Simulation summary

formula  symmetry  system  method  remark  result
amorphous In-Ga-Zn-O (In:Ga:Zn = 2:1:2)  -  O atom (neighbours Ga at 1.78 Å (which has 4 O), Ga at 1.85 Å (4 O), In at 2.16 Å (6 O); 2.92 Å from the defect) at an O vacancy (charge +2; the missing O was bonded to 1 In and 2 Ga; nearest metals Ga at 2.6 Å, In at 2.7 Å, Ga at 2.8 Å, Zn at 3.3 Å and Ga at 3.3 Å)  LAK on r²SCAN geometries  such values missed their lab check; a learned potential made the glass  NQCC C_Q for ¹⁷O -4.03 MHz; asymmetry parameter η of the electric field gradient tensor 0.45
ZrCo₂Si₂  I4/mmm  -  r²SCAN + SOC  not checked against measurements  electron-phonon mass enhancement parameter λ 0.214; electron–phonon transport coupling parameter λtr for current along a 0.239; λtr,c 0.221; ωln (log-averaged phonon frequency) 25.1 meV
an isolated pair of neutral Sc and Xe atoms  -  lowest electronic state found, spin-unrestricted  scalar-relativistic MP2  unlike r2SCAN's  number of unpaired electrons (nα − nβ) at r = 1 Å 1; number of unpaired electrons (nα − nβ) at r = 1.2 Å 3
a-Al₂O₃ (7.2 OH/nm²)  -  reaction O-H* + MoO2Cl2 → O-MoO2Cl* + HCl at a full inhibitor layer of CF3C2H4SH (bound by CF3C2H4SH + OH* → C3H4SF3* + H2O; 2.7 per nm²), 1.11 nm² supercell  r²SCAN+rVV10  not checked against measurements; one patch of a glass that a learned potential made; the slab has a lower form  ΔEr for forming the adsorbed products from the non-interacting reactants -0.25 eV
amorphous InGaZnO4 with 6.9 OH per nm²  -  reaction O-Zr(NMe2)3* + H2O → O-Zr(NMe2)2(OH)* + HNMe2 (co-reactant's ligand exchange; following O-H* + Zr(NMe2)4 → O-Zr(NMe2)3* + HNMe2; the grafted Zr is bonded to one O and one OH of the surface), 1.16 nm² cell  rev-vdW-DF2//r²SCAN+rVV10  not checked against measurements; one patch of a glass that a learned potential made  adsorption energy before reaction (negative if bound) -1.06 eV; energy of the separated products relative to the separated reactants -1.03 eV; ΔE_rxn from the separated reactants to the adsorbed products, prior to desorption -1.25 eV; desorption energy of the volatile product 0.21 eV
amorphous In-Ga-O with In:Ga = 3:1  -  O atom (neighbours Ga at 1.82 Å (which has 4 O), Ga at 1.91 Å (5 O), In at 2.15 Å (6 O)), sample 4, generated by quenching, no defect introduced, smeared by 1 eV, energy axis anchored to the peak position measured for ZnO  LAK with a full core hole on r²SCAN geometries  such values missed their lab check; a learned potential made the glass  E_onset (O K-edge, σ = 0.25 Mb) 532.44 eV; center of gravity of the O K-edge absorption from 528 to 548 eV 538.70 eV; O K-edge XAS peak position (1st of 2 peaks) 534.4 eV; energy position of oxygen K-edge XANES peak 2 of 2 537.8 eV
reaction between the adsorbates Al(CH₃CH(CH₂)CH₃) and H that leaves one Al adatom and surface-bound CH₃CH(CH₃)CH₃ on IrAl(110) terminated by aluminum and iridium  -  -  optB88-vdW//rev-vdW-DF2  this method puts whole depositions too far uphill  reaction energy with each species adsorbed separately 0.62 eV
Cu(111) with adsorbed OCHNCO  -  -  optB88-vdW//rev-vdW-DF2  the same calculation in rev-vdW-DF2 missed its lab check on binding energies  harmonic-oscillator adsorption free energy at 10 Pa, 200 °C 0.46 eV; harmonic-oscillator adsorption free energy at 10 Pa, 300 °C 0.74 eV; harmonic-oscillator adsorption free energy at 10 Pa, 400 °C 1.02 eV
combined attack of HF and H₃O⁺ on Ge(OH)₃-OH with Ge–O bond breaking in aqueous medium  -  with 3 extra water molecules treated explicitly, 1 mol L⁻¹ preassembled etchant, via an associative pathway  ωB97M-V/C-PCM//B3LYP-D4  this method missed its lab check  ΔG(separated reactants → product complex) at 25 °C 12.0 kJ mol⁻¹
the aqueous cleavage of the Si-O bond of Si(OSiH3)2(CH3)-OSiH3 (a cluster model of a low-k organosilicate) by H2F3⁻  -  3 further explicit waters, etchant at 1 mol/L, associative path  r²SCAN-D4/SMD//B3LYP-D4  this method missed its lab check  complexation free energy at 25 °C (reactant complex minus separated reactants) 31.3 kJ mol⁻¹; relative Gibbs energy of TS1 (Si-F formation, 25 °C, separated reactants taken as zero) 59.1 kJ mol⁻¹; free energy ΔG of the reaction intermediate referenced to infinitely separated reactants (adduct, 25 °C) 54.3 kJ mol⁻¹; ΔG(separated reactants → product complex) at 25 °C 23.8 kJ mol⁻¹
the aqueous oxidation of the Ge-Sn bond of GeF3-SnH3 (a cluster model of GeSn) by peracetic acid  -  3 further explicit waters, etchant at 1 mol/L, multistep oxidation  LC-ωPBE-D3(BJ)/SMD//B3LYP-D4  this method missed its lab check; the change with temperature is unreliable  base-10 logarithm of the per-bond Eyring rate in s⁻¹ at 80 °C and an etchant concentration of 1 mol L⁻¹ -4.5
bare amorphous HfO2  -  etch step *HfBr + HBr(g) → *HfBr-Br + H (on 1 O) (HBr splitting its H-Br bond; once the site has reacted with 1 HBr), 1.19 nm² cell  RPBE//r²SCAN+rVV10  not checked against measurements; one patch of a glass that a learned potential made  adsorption energy before reaction (negative if bound) -0.08 eV